{"compound": "a free-standing (-111) film of 6 cation layers cut from monoclinic (P21/c) Hf0.5Zr0.5O2", "system": "Hf and Zr in alternate planes, bare, doped with 1 Zn for Hf and 1 O vacancy per 44 Å² cell, dopants in the outermost cation layer", "method": "one-shot HSE06 on r2SCAN+rVV10 orbitals and geometries", "remark": "the same calculation in r2SCAN+rVV10 missed its lab check", "segregation energy from the film's middle (negative if favorable) [eV per Zn]": -1.740}